With HSE06@PBE, we obtain for a neutral Li vacancy in a sheet of LiOH (cell size N_atoms = 24) a calculated largest energy gap near the Fermi level of 3.334 eV, a calculated HOMO-LUMO energy gap ΔEHL of 2.339 eV, a total magnetic moment per cell of 1 μ_B and a maximum spin magnetic moment on a single atom of 0.288 μ_B. Calculations on a neutral Ag vacancy in tetragonal CsAgF3 [No. 140] (cell size N_atoms = 30) with r2SCAN yield a N(E) within ~0.4 eV of EF of 0.221 states/eV per atom. With PBE, we obtain for trigonal MgCdZnTe3 [No. 156] a V/N of 33.4 A^3/atom. With PBEsol, we obtain for Au at the Mg position (site 1 of 2) in rhombohedral ordered MgSn0.5Si0.5O3 [No. 146] (sublattice concentration 1/8) a total magnetic moment per cell of 0.999 μ_B and a maximum spin magnetic moment on a single atom of 0.497 μ_B. Calculations on Al at the Ge position (next to 3 C) in rhombohedral Ge3C [No. 160] (sublattice concentration 1/21) with PET-MAD-S 1.6 (machine-learned potential) yield an energy of substitution of -1.46 eV. With PBEsol, we obtain for tetragonal TaVRu2 (110) [No. 123] (film thickness 6.2 Å) a work function of 4.76 eV. Calculations on trigonal Ga3P2Sb (11-20) [No. 156] (film thickness 6.0 Å) with HSE06 yield an EA of 4.71 eV. Calculations on tetragonal SnCO4 (100) [No. 82] (film thickness 9.7 Å) with PBE yield an E_surf of -0.29 J/m². With revPBE, we obtain for a thin (110)-oriented layer of PtCdPb (~9 Å thick) a N(E) within ~0.2 eV of EF of 0.463 states/eV per atom. With PBE, we obtain for rhombohedral ordered AlP0.5As0.5 [No. 160] (remark: without LO-TO splitting) a highest phonon wavenumber at q = 0 (without LO–TO splitting) of 409 1/cm. With PBE, we obtain for O substituting for N (next to 6 Hf) in Hf3Zr2N5 [R-3m] (6.67% O) a N(E) within ~0.4 eV of EF of 0.321 states/eV per atom. Calculations on trigonal ordered In0.5Al0.5Sb [No. 156] with r2SCAN yield a length of lattice vector a of 4.486 Å and a unit-cell parameter c of 7.403 Å. Calculations on Au substituting for Co in fluorite-type CoSi2 [Fm-3m] (1 in 8) with PBEsol yield a N(E) within ~0.4 eV of EF of 0.274 states/eV per atom. Calculations on Pb at the Bi position (site 2 of 2) in orthorhombic ordered BiOBr0.5Cl0.5 [No. 74] (sublattice concentration 1/8) with SevenNet-0+D3(BJ) (machine-learned potential) yield an energy of substitution of 0.80 eV. With PBE, we obtain for cubic ZrCoBi [No. 216] (remark: doubtful: it includes the strain energy of another functional's geometry) a ΔHf of -0.40 eV per atom. With rev-vdW-DF2, we obtain for Co2NiCl5Br [Cm] a magnetic moment per atom of 0.89 Bohr magnetons per atom. With PET-OMat-S (machine-learned potential), we obtain for a neutral Cu antisite on the Ga site in hexagonal Cu3Ga [No. 194] (in the gallium-rich limit, using a cell of 24 atoms) a formation energy E_f of 0.55 eV. With r2SCAN, we obtain for monoclinic ordered GaP0.2As0.8 [No. 8] a length of lattice vector a of 6.883 Å, a b lattice parameter of 19.88 Å and a unit-cell parameter c of 3.974 Å. With AM05, we obtain for cubic Au2Bi [No. 227] a N(E) within ~0.4 eV of EF of 0.244 states/eV per atom. Measurements on NiSi2 (Fm-3m) find a work function of 5.03 eV. With vdW-DF-cx, we obtain for cubic NiSi2 (111) [No. 225] (film thickness 15.6 Å) a work function of 4.58 eV. With PBE, we obtain for hexagonal ReFe3 (0001) [No. 194] (film thickness 8.1 Å) a N(E) within ~0.2 eV of EF of 1.181 states/eV per atom, a spin polarization near EF of -1.95 % and a maximum spin magnetic moment on a single atom of 1.636 μ_B. With PBEsol, we obtain for tetragonal Rb3BrI2 (110) [No. 123] (film thickness 6.0 Å) an E_surf of 0.14 J/m². Calculations on a neutral Ir vacancy in orthorhombic IrPtSi2 [No. 26] (cell size N_atoms = 32) with PBEsol yield a N(E) within ~0.4 eV of EF of 0.206 states/eV per atom. With SevenNet-0+D3(BJ) (machine-learned potential), we obtain for CuAu-ordered Al0.5Ga0.5N an energy of mixing ΔE_mix (reference states: AlN and GaN, both in space group F-43m) of -11.36 meV/atom. With r2SCAN, we obtain for Ga2AlSb3 [Imm2] a ΔHf of -0.24 eV per atom. Calculations on a 2D sheet of tetragonal FeSe [No. 129] (1L) with LDA (remark: doubtful) yield a N(E) within ~0.2 eV of EF of 0.727 states/eV per atom. Calculations on ZrHfTi2O8 [P2] with PBEsol (remark: doubtful: it includes the strain energy of another functional's geometry) yield a ΔHf of -3.28 eV per atom. Calculations on monoclinic W2MoN3 [No. 8] with PET-MAD-S 1.6 (machine-learned potential) yield a ΔHf of -0.28 eV per atom. With PBE+D3(BJ), we obtain for orthorhombic PbSn3O8 [No. 65] (remark: doubtful: the gap is so narrow that the bands may be inverted) a harmonic average of the effective mass of holes over crystal directions of 1.488 m0. With PBEsol, we obtain for a neutral Ta vacancy in TiTaRu2 [P4/mmm] (32-atom cell) a N(E) within ~0.4 eV of EF of 0.462 states/eV per atom. Calculations on the (10-10) surface of HfCoGa [P-62m] (6.0 Å film) with LDA (remark: doubtful: it includes the strain energy of another functional's geometry) yield an E_surf of 2.75 J/m². With PBE, we obtain for monoclinic ordered Ta0.5Nb0.5VO5 [No. 6] a calculated E_gap of 1.48 eV.